Crystal & Space group & Functional & Computed band gap by HISS [eV] & Computed excess of the least direct gap over the band gap by HISS [eV] \\
\hline
cubic ordered Ba$_{0.5}$Sr$_{0.5}$O & Fd$\bar{3}$m & HISS & 4.50 & 0.00 \\